According to DFT (r2SCAN), a free-standing wire, 1.65 nm across and running along [111], of W [#229] (37 atoms per unit cell, T = 300 K, transport along the wire axis, projected onto atomic spheres) has a relative contribution of under-coordinated atoms to the ballistic conductance of 68.0 %. According to DFT (r2SCAN), a free-standing 1.13 nm thick (110) film of CoSi2 [Fm-3m] (6 atomic layers, with 5 F atoms/nm² adsorbed in an ordered layer on the top face, 300 K, current along [1-10], by projection on atomic spheres) has a ballistic conductance projected onto layer 6 from the top (Co + Si), normalized to the total of 22.3 %. At the DFT (r2SCAN) level, a self-supporting film (orientation (110), thickness 0.68 nm) of Ir [#225] (5 atomic layers thick, top surface covered by an ordered chlorine overlayer at 9.5 atoms nm⁻², T = 300 K, current ∥ [1-10], from atomic-sphere projections) (remark: magnetic here, unlike the bulk, perhaps spuriously; functionals differ widely on its moments; the adsorbed atoms are so close that they probably repel and overlap) shows a proportion of the total ballistic conductance G_bal in the chlorine adlayer of 4.5 %, a layer-resolved ballistic conductance fraction (layer 1 from the top) of 21.1 %, a layer-resolved ballistic conductance fraction (layer 2 from the top) of 20.8 %, a layer-resolved ballistic conductance fraction (layer 3 from the top) of 13.9 %, a layer-resolved ballistic conductance fraction (layer 4 from the top) of 17.6 % and a layer-resolved ballistic conductance fraction (layer 5 from the top) of 22.1 %. At the DFT (r2SCAN) level, a self-supporting film (orientation (0001), thickness 0.64 nm) of Ru [#194] (3 atomic layers thick, top surface covered by an ordered chlorine overlayer at 7.9 atoms nm⁻², T = 300 K, current ∥ [11-20], from atomic-sphere projections) (remark: the adsorbed atoms are so close that they probably repel and overlap) shows a proportion of the total ballistic conductance G_bal in the chlorine adlayer of 3.4 %, a layer-resolved ballistic conductance fraction (layer 1 from the top) of 36.5 %, a layer-resolved ballistic conductance fraction (layer 2 from the top) of 20.5 % and a layer-resolved ballistic conductance fraction (layer 3 from the top) of 39.6 %. According to DFT (r2SCAN), a self-supporting film (orientation (110), thickness 4.01 nm) of Mo [#229] (18 ML, T = 300 K, I ∥ [1-1-1], atomic-sphere projection) has a layer-resolved ballistic conductance fraction (layer 1 from the top) of 8.8 %, a layer-resolved ballistic conductance fraction (layer 2 from the top) of 4.8 %, a layer-resolved ballistic conductance fraction (layer 3 from the top) of 5.1 %, a layer-resolved ballistic conductance fraction (layer 4 from the top) of 5.2 %, a layer-resolved ballistic conductance fraction (layer 5 from the top) of 5.1 % and a layer-resolved ballistic conductance fraction (layer 6 from the top) of 5.2 %. At the DFT (r2SCAN) level, a free-standing 0.75 nm thick (101) film of CuAl2 [I4/mcm] (12 atomic layers, both faces Al-terminated and cut 0.34 Å above the next Cu layer, with 4.3 H atoms/nm² adsorbed in an ordered layer on the top face, 300 K, current along [1-1-1], by projection on atomic spheres) shows a proportion of the total ballistic conductance G_bal in the hydrogen adlayer of 1.0 %, a fraction of the ballistic conductance carried by layer 1 from the top (Al) of 4.4 %, a fraction of the ballistic conductance carried by layer 2 from the top (Cu) of 11.5 %, a fraction of the ballistic conductance carried by layer 3 from the top (Al) of 5.4 %, a fraction of the ballistic conductance carried by layer 4 from the top (Al) of 4.7 % and a fraction of the ballistic conductance carried by layer 5 from the top (Cu) of 13.1 %. At the DFT-PBEsol level, a free-standing wire, 0.73 nm across and running along [100], of Co [#225] (14 atoms per unit cell, T = 300 K, transport along the wire axis, projected onto atomic spheres) shows a relative contribution of under-coordinated atoms to the ballistic conductance of 85.0 %. At the DFT (r2SCAN) level, a self-supporting film (orientation (110), thickness 1.75 nm) of Rh [#225] (13 ML, T = 300 K, I ∥ [1-10], atomic-sphere projection) (remark: magnetic here, unlike the bulk, perhaps spuriously; functionals differ widely on its moments) shows a layer-resolved ballistic conductance fraction (layer 7 from the top) of 8.5 %. According to DFT (r2SCAN), a self-supporting film (orientation (111), thickness 4.97 nm) of NiSi2 [#225] (48 atomic layers, Si termination top and bottom, bulk-truncated d12(Si–Ni) = 0.78 Å, 300 K, I ∥ [10-1], site-projected within atomic spheres) has a fraction of the ballistic conductance carried by layer 1 from the top (Si) of 1.8 %, a fraction of the ballistic conductance carried by layer 2 from the top (Ni) of 4.2 %, a fraction of the ballistic conductance carried by layer 3 from the top (Si) of 0.7 %, a fraction of the ballistic conductance carried by layer 4 from the top (Si) of 0.9 %, a fraction of the ballistic conductance carried by layer 5 from the top (Ni) of 3.5 % and a fraction of the ballistic conductance carried by layer 6 from the top (Si) of 1.1 %. According to DFT (r2SCAN), a self-supporting film (orientation (110), thickness 4.05 nm) of NiAl [#221] (20 ML, T = 300 K, I ∥ [001], atomic-sphere projection) has a ballistic conductance projected onto layer 7 from the top (Al + Ni), normalized to the total of 4.9 %, a ballistic conductance projected onto layer 8 from the top (Al + Ni), normalized to the total of 4.8 %, a ballistic conductance projected onto layer 9 from the top (Al + Ni), normalized to the total of 4.8 % and a ballistic conductance projected onto layer 10 from the top (Al + Ni), normalized to the total of 4.9 %. According to DFT (r2SCAN), a self-supporting film (orientation (010), thickness 1.84 nm) of NiSi [#62] (11 atomic layers thick, top surface covered by an ordered hydrogen overlayer at 3.5 atoms nm⁻², T = 300 K, current ∥ [100], from atomic-sphere projections) has a ballistic conductance projected onto layer 6 from the top (Ni + Si), normalized to the total of 9.1 %, a ballistic conductance projected onto layer 7 from the top (Ni + Si), normalized to the total of 9.1 %, a ballistic conductance projected onto layer 8 from the top (Ni + Si), normalized to the total of 8.9 %, a ballistic conductance projected onto layer 9 from the top (Ni + Si), normalized to the total of 8.8 %, a ballistic conductance projected onto layer 10 from the top (Ni + Si), normalized to the total of 9.2 % and a ballistic conductance projected onto layer 11 from the top (Ni + Si), normalized to the total of 11.8 %. At the DFT (r2SCAN) level, a self-supporting film (orientation (001), thickness 0.61 nm) of TiAl [#123] (indices of the four-atom cell, 3 atomic layers, both faces Al-terminated, 300 K, current along [1-10], by projection on atomic spheres) shows a fraction of the ballistic conductance carried by layer 1 from the top (Al) of 10.8 % and a fraction of the ballistic conductance carried by layer 2 from the top (Ti) of 78.4 %. According to DFT (r2SCAN), a free-standing 3.06 nm thick (111) film of TiN [Fm-3m] (25 atomic layers, both faces Ti-terminated, 300 K, current along [10-1], by projection on atomic spheres) (remark: magnetic here, unlike the bulk, perhaps spuriously) has a fraction of the ballistic conductance carried by layer 1 from the top (Ti) of 7.8 %, a fraction of the ballistic conductance carried by layer 2 from the top (N) of 0.4 %, a fraction of the ballistic conductance carried by layer 3 from the top (Ti) of 3.8 %, a fraction of the ballistic conductance carried by layer 4 from the top (N) of 0.7 %, a fraction of the ballistic conductance carried by layer 5 from the top (Ti) of 7.9 % and a fraction of the ballistic conductance carried by layer 6 from the top (N) of 0.9 %. At the DFT (r2SCAN) level, a self-supporting film (orientation (001), thickness 1.18 nm) of NbAs [#109] (8-atomic-layer film with inequivalent surfaces, ordered N overlayer (8.3 atoms nm⁻²) on the Nb-terminated top side, at 300 K, current parallel to the less conductive in-plane <100> axis, atomic-sphere projection) shows a fraction of the ballistic conductance carried by layer 6 from the top (As) of 2.6 %, a fraction of the ballistic conductance carried by layer 7 from the top (Nb) of 14.8 % and a fraction of the ballistic conductance carried by layer 8 from the top (As) of 11.6 %. According to DFT (r2SCAN), a self-supporting film (orientation (110), thickness 1.05 nm) of RhAl [#221] (5 atomic layers thick, top surface covered by an ordered fluorine overlayer at 8 atoms nm⁻², T = 300 K, current ∥ [001], from atomic-sphere projections) has a proportion of the total ballistic conductance G_bal in the fluorine adlayer of 1.8 %, a ballistic conductance projected onto layer 1 from the top (Al + Rh), normalized to the total of 21.9 %, a ballistic conductance projected onto layer 2 from the top (Al + Rh), normalized to the total of 18.0 %, a ballistic conductance projected onto layer 3 from the top (Al + Rh), normalized to the total of 13.7 %, a ballistic conductance projected onto layer 4 from the top (Al + Rh), normalized to the total of 16.5 % and a ballistic conductance projected onto layer 5 from the top (Al + Rh), normalized to the total of 28.1 %. At the DFT (r2SCAN) level, a self-supporting film (orientation (100), thickness 0.75 nm) of RuAl [#221] (5 atomic layers, Al-terminated on both sides, ordered O adlayer of 5.6 atoms/nm² on the top surface, T = 300 K, transport along [010], projected onto atomic spheres) shows a proportion of the total ballistic conductance G_bal in the oxygen adlayer of 4.5 %, a fraction of the ballistic conductance carried by layer 1 from the top (Al) of 2.3 %, a fraction of the ballistic conductance carried by layer 2 from the top (Ru) of 54.8 %, a fraction of the ballistic conductance carried by layer 3 from the top (Al) of 1.4 %, a fraction of the ballistic conductance carried by layer 4 from the top (Ru) of 35.0 % and a fraction of the ballistic conductance carried by layer 5 from the top (Al) of 2.1 %. According to DFT (r2SCAN), a self-supporting film (orientation (100), thickness 3.04 nm) of Cu [#225] (17 ML, T = 300 K, I ∥ [011], atomic-sphere projection) has a layer-resolved ballistic conductance fraction (layer 1 from the top) of 5.5 %, a layer-resolved ballistic conductance fraction (layer 2 from the top) of 5.8 %, a layer-resolved ballistic conductance fraction (layer 3 from the top) of 6.0 %, a layer-resolved ballistic conductance fraction (layer 4 from the top) of 6.1 %, a layer-resolved ballistic conductance fraction (layer 5 from the top) of 5.9 % and a layer-resolved ballistic conductance fraction (layer 6 from the top) of 6.0 %. According to DFT (r2SCAN), a free-standing wire, 1.06 nm across and running along [100], of Nb [#229] (16 atoms per unit cell, T = 300 K, transport along the wire axis, projected onto atomic spheres) (remark: magnetic here, unlike the bulk, perhaps spuriously; another spin state competes; the k-mesh may miscount a channel) has a relative contribution of under-coordinated atoms to the ballistic conductance of 86.0 %. According to DFT (r2SCAN), a self-supporting film (orientation (001), thickness 1.49 nm) of TiSi2 [#70] (a < b < c, 7 atomic layers thick, T = 300 K, transport along [1-10], projected onto atomic spheres) has a ballistic conductance projected onto layer 1 from the top (Ti + Si), normalized to the total of 18.0 %, a ballistic conductance projected onto layer 2 from the top (Ti + Si), normalized to the total of 11.2 %, a ballistic conductance projected onto layer 3 from the top (Ti + Si), normalized to the total of 12.7 %, a ballistic conductance projected onto layer 4 from the top (Ti + Si), normalized to the total of 11.5 %, a ballistic conductance projected onto layer 5 from the top (Ti + Si), normalized to the total of 11.7 % and a ballistic conductance projected onto layer 6 from the top (Ti + Si), normalized to the total of 12.5 %.